SiHCl$_{2}$ adsorbed on Ni/Si-terminated NiSi(111) precovered with 1.3 iPr-amd per nm², 1.54 nm² cell, iPr-amd: N,N'-diisopropylacetamidinate
functional: rev-vdW-DF2
remark: this method missed its lab check on clean surfaces
formation energy referenced to gas-phase HCl, SiH$_{4}$ and H$_{2}$: -2.60 eV

cyclo[CCHCHCHCCHCHCH] adsorbed on Rh(100)
functional: optB88-vdW//rev-vdW-DF2
remark: the same calculation in rev-vdW-DF2 missed its lab check
formation energy relative to CH$_{4}$(g) and H$_{2}$(g): 7.52 eV

SiH3SiH2SiH2 adsorbed on Ru/Si-terminated CsCl-type RuSi(110) precovered with 14.4 Si per nm², 0.97 nm² cell
functional: optB88-vdW//rev-vdW-DF2
remark: the same calculation in rev-vdW-DF2 missed its lab check on clean surfaces; the surface itself rearranges
formation energy relative to SiH$_{4}$(g) and H$_{2}$(g): -0.72 eV

interstitial C near the interface of nitrided SiO2 on the polar faces of 4H-SiC, 0.6 Å into the amorphous SiO2 from interface 2, the C face, (000-1), of 4H-SiC against nitrided SiO2, bonded to 1 N + 1 O + 1 Si at charge +2, bonded to 1 N + 1 O + 2 Si at charge -2, Fermi level at the VBM of 4H-SiC, against graphite
functional: DFT-HSE06
remark: one site in one model; not checked against measurements
formation energy, charge state +2: 2.90 eV

atomic H adsorbed on Si-terminated tetragonal MoSi2(112) precovered with 5.6 I per nm², 1.24 nm² cell
functional: RPBE//rev-vdW-DF2
remark: the same calculation in rev-vdW-DF2 missed its lab check on clean surfaces; the surface itself rearranges; the search may have missed a lower arrangement of the layer
formation energy referenced to gas-phase H$_{2}$: -0.05 eV
E$_{ads}$ − E$_{ads}$(clean surface), positive if weaker: 0.43 eV

CH2NC adsorbed on Al/Ru-terminated RuAl(110)
functional: optB88-vdW//rev-vdW-DF2
remark: the same calculation in rev-vdW-DF2 missed its lab check
formation energy referenced to gas-phase CH$_{4}$, NH$_{3}$ and H$_{2}$: 2.79 eV

CHCHCHCHCHC adsorbed on Pt(111)
functional: RPBE//rev-vdW-DF2
remark: the same calculation in rev-vdW-DF2 missed its lab check
formation energy relative to CH$_{4}$(g) and H$_{2}$(g): 8.09 eV

adsorbed Zr(CH$_{3}$)$_{2}$ on the Al-terminated ZrAl$_{3}$(110) slab in the D0₂₃ structure
functional: RPBE//rev-vdW-DF2
remark: the same calculation in rev-vdW-DF2 missed its lab check
formation energy (reference species: Zr(s), CH$_{4}$(g), H$_{2}$(g)): 0.77 eV

COOH adsorbed on Mo(321) precovered with 1.2 PhEt per nm², 1.67 nm² cell, PhEt: ethylbenzene
functional: RPBE//rev-vdW-DF2
remark: the same calculation in rev-vdW-DF2 missed its lab check on clean surfaces
formation energy referenced to gas-phase H$_{2}$O, CH$_{4}$ and H$_{2}$: 1.19 eV

HCO adsorbed on Ir(111) precovered with 1.9 hfac per nm², 1.61 nm² cell, hfac: hexafluoroacetylacetonate
functional: r2SCAN+rVV10//rev-vdW-DF2
remark: the same calculation in rev-vdW-DF2 missed its lab check on clean surfaces
formation energy referenced to gas-phase CH$_{4}$, H$_{2}$O and H$_{2}$: 1.25 eV

Cu(CH3N(CH3)CH2C(CH3)O) adsorbed on Al/Cu-terminated θ-CuAl2(101)
functional: optB88-vdW//rev-vdW-DF2
remark: the same calculation in rev-vdW-DF2 missed its lab check
E$_{form}$ (ref. Cu(s), CH$_{4}$(g), H$_{2}$O(g), NH$_{3}$(g), H$_{2}$(g)): 3.41 eV

Cl on O's site in amorphous Ga-Zn oxide (Ga:Zn = 5:1), at an O site originally bonded to Ga at 1.85 Å, Ga at 1.85 Å, Ga at 1.89 Å, Fermi level at the conduction band minimum, against ½Cl2 and ½O2
functional: DFT-r2SCAN
remark: a learned potential made the glass; not checked against measurements; one site in one model; a lower form of another sort isn't counted
formation energy of the defect in the +1 charge state: 3.42 eV

interstitially incorporated N$_{2}$ molecule in amorphous InGaZnO$_{4}$ prepared by melt quenching at 3 K/ps, next to a void, where at charge 0 it settles as molecular N$_{2}$, both N atoms lacking metal bonds, Fermi level at the bottom of the conduction band, N$_{2}$ gas as the reference state
functional: DFT-HSE06
remark: a learned potential made the glass; not checked against measurements; without dispersion; one site in one model; includes a lasting rearrangement of the glass
formation energy of the defect in the 0 charge state: 1.48 eV

Ni(Me-amd) adsorbed on Si-terminated NiSi2(111) precovered with 5.2 CH3 per nm², 1.15 nm² cell, Me-amd: N,N'-dimethylacetamidinate
functional: optB88-vdW//rev-vdW-DF2
remark: the same calculation in rev-vdW-DF2 missed its lab check on clean surfaces
E$_{f}$ (vs. Ni(s), CH$_{4}$(g), NH$_{3}$(g), H$_{2}$(g)): 2.65 eV
E$_{ads}$ − E$_{ads}$(clean surface), positive if weaker: 0.40 eV

CHCHCHCC on η2-CuAl(001) with mixed Al/Cu termination (cell axes ordered b < c < a)
functional: rev-vdW-DF2
remark: this method missed its lab check; the surface itself rearranges
formation energy relative to CH$_{4}$(g) and H$_{2}$(g): 6.92 eV

Ge on Si's site near the interface of SiO2 on Si0.75Ge0.25(001) strained to Si, 1.2 Å into the amorphous SiO2 from interface 1, at a site bonded to 4 O, Fermi level at the VBM of Si0.75Ge0.25, against Ge and Si
functional: DFT-HSE06
remark: one site in one model; not checked against measurements
formation energy, charge state 0: 3.69 eV

Si-site vacancy close to the interface of a HfO$_{2}$/SiO$_{2}$ bilayer on Si(110), 4.4 Å into the Si from interface 4, the lower (110) face of Si against SiO2, at a site bonded to 4 Si, Fermi level at the VBM of Si, against Si
functional: DFT-r2SCAN
remark: one site in one model; not checked against measurements
formation energy, charge state +1: 3.82 eV
formation energy, charge state -1: 4.24 eV
formation energy, charge state -2: 5.07 eV

dmap adsorbed on Al/Ni-terminated NiAl(110) precovered with 5.3 Al(CH3) per nm², 0.94 nm² cell, dmap: 1-dimethylamino-2-propoxide
functional: rev-vdW-DF2
remark: this method missed its lab check on clean surfaces; an adsorbed state may be short-lived
reaction energy of formation from gaseous CH$_{4}$, H$_{2}$O, NH$_{3}$ and H$_{2}$: 3.99 eV
E$_{ads}$ − E$_{ads}$(clean surface), positive if weaker: 1.03 eV

Hf(NH)Br4 adsorbed on Hf/N-terminated HfN(100)
functional: r2SCAN+rVV10//rev-vdW-DF2
remark: the same calculation in rev-vdW-DF2 missed its lab check
E$_{f}$ (vs. Hf(s), HBr(g), NH$_{3}$(g), H$_{2}$(g)): -12.30 eV

Ga substituting for As near the interface of Al$_{2}$O$_{3}$ with the cation-terminated In$_{0.5}$Ga$_{0.5}$As(001) surface, 8.0 Å into the In0.5Ga0.5As from interface 1, the upper cation-terminated (001) face of In0.5Ga0.5As against Al2O3, at a site bonded to 2 Ga + 2 In, Fermi level at the VBM of In0.5Ga0.5As, against α-Ga and grey As
functional: DFT-r2SCAN
remark: one site in one model; not checked against measurements
formation energy, charge state +1: 2.35 eV
formation energy, charge state 0: 2.14 eV
formation energy, charge state -1: 2.36 eV
formation energy, charge state -2: 2.95 eV

cyclo[C(CH)CCHCHCH] adsorbed on Si-terminated ZrSi2(021) (axes c < a < b)
functional: r2SCAN+rVV10//rev-vdW-DF2
remark: the same calculation in rev-vdW-DF2 missed its lab check
formation energy relative to CH$_{4}$(g) and H$_{2}$(g): 6.75 eV

amorphous indium lanthanum oxide (In:La = 5:1 in atomic ratio) with interstitial hydrogen, site-averaged, E$_{F}$ at the CBM, relative to ½H$_{2}$
functional: HSE06 (relaxed in HSE06)
remark: a learned potential made the glass; not checked against measurements
formation energy of the defect in the +1 charge state: -0.77 eV
E$_{form}$ at charge -1 (only hydride sites included at charge -1): 1.14 eV

COOH adsorbed on Ru(0001) precovered with 1,5-cyclooctadiene at 1.3 molecules per nm², 1.59 nm² cell, cod: 1,5-cyclooctadiene
functional: rev-vdW-DF2
remark: this method missed its lab check on clean surfaces
formation energy referenced to gas-phase H$_{2}$O, CH$_{4}$ and H$_{2}$: 0.88 eV

O interstitial near where Al$_{2}$SiO$_{5}$ meets the (0001) face of GaN, 5.4 Å into the GaN from interface 2, the N face, (000-1), of GaN against Al2SiO5, bonded to 4 Ga at charge +2, bonded to 3 Ga at charge -2, Fermi level at the VBM of GaN, against O2 molecules
functional: DFT-HSE06
remark: one site in one model; not checked against measurements
formation energy, charge state 0: 1.83 eV
formation energy, charge state -1: 5.42 eV
formation energy, charge state -2: 7.56 eV

extra O atom at an interstitial site near the amorphous HfO$_{2}$/amorphous In$_{2}$O$_{3}$ interface, 2.4 Å into the amorphous HfO2 from interface 1, bonded to 1 Hf + 2 O at charge +2, bonded to 2 Hf + 2 In at charge -2, Fermi level at the VBM of amorphous In2O3, against O2 molecules
functional: DFT-r2SCAN
remark: one site in one model; the defect moves or rebonds away from this site; not checked against measurements
formation energy, charge state +1: 0.31 eV
formation energy, charge state 0: 0.46 eV
formation energy, charge state -1: 1.44 eV
formation energy, charge state -2: 1.84 eV

cyclo[CH(O)CHCHCHCHCH]* on W(110)
functional: RPBE//rev-vdW-DF2
remark: the same calculation in rev-vdW-DF2 missed its lab check
formation energy referenced to gas-phase H$_{2}$O, CH$_{4}$ and H$_{2}$: 6.49 eV

interstitial H in the Si$_{3}$N$_{4}$/Si(001) interface region, 0.4 Å into a-Si$_{3}$N$_{4}$ from interface 1, 1 N neighbours at q = +1, 1 Si neighbours at q = -1, E$_{F}$ = E$_{VBM}$(Si), vs. H$_{2}$ molecules
functional: DFT-r2SCAN
remark: one site in one model; not checked against measurements
formation energy, charge state -1: 1.35 eV

F_O defect in a-Ga-Zn-O (Ga/Zn = 1/2), fourfold oxygen site, Zn–O bonds of 1.95, 1.97, 2.00 and 2.02 Å before substitution, ε$_{F}$ at the CBM, ½F$_{2}$ and ½O$_{2}$ as references
functional: DFT-r2SCAN
remark: a learned potential made the glass; not checked against measurements; one site in one model; includes a lasting rearrangement of the glass
formation energy of the defect in the +1 charge state: -1.42 eV

SiH$_{3}$SiHSiH$_{2}$ on the Co/Si-terminated (110) surface of CoSi$_{2}$
functional: RPBE//rev-vdW-DF2
remark: the same calculation in rev-vdW-DF2 missed its lab check; some starts fell apart, so it may be short-lived
formation energy relative to SiH$_{4}$(g) and H$_{2}$(g): -0.74 eV

cyclo[CH(SiH$_{2}$)CHCHCHCH]* on Si/Ti-terminated Ti$_{5}$Si$_{3}$(0001)
functional: r2SCAN+rVV10//rev-vdW-DF2
remark: the same calculation in rev-vdW-DF2 missed its lab check; run without spin, with rev-vdW-DF2's change with spin added; the program warned about an electronic state; some starts fell apart, so it may be short-lived
formation energy referenced to gas-phase SiH$_{4}$, CH$_{4}$ and H$_{2}$: 4.00 eV

SiH$_{3}$SiH$_{2}$ on Co/Si-terminated CoSi(100) with preadsorbed acac (2.6 nm⁻²), 1.56 nm² cell, acac: acetylacetonate
functional: r2SCAN+rVV10//rev-vdW-DF2
remark: the same calculation in rev-vdW-DF2 missed its lab check on clean surfaces; the slab's lower magnetic state isn't used
formation energy relative to SiH$_{4}$(g) and H$_{2}$(g): -0.90 eV

an As vacancy near the interface of pseudomorphic Al0.25Ga0.75As on GaAs(001), 5.0 Å into the Al0.25Ga0.75As from interface 1, at a site bonded to 1 Al + 3 Ga, Fermi level at the VBM of GaAs, against grey As
functional: HISS
remark: one site in one model; the defect moves or rebonds away from this site; not converged with the cell's size; not checked against measurements
formation energy, charge state -3: 7.68 eV